Task: estimate the r2SCAN result for D022 NbPd₃ (300 K).
Answer: cubic anharmonic force as a percentage of the harmonic force at classical thermal displacements 15, 100 × τ_4ph⁻¹/τ_total⁻¹ for heat-carrying modes 16 and percentage of lattice thermal conductivity from wave-like tunnelling 1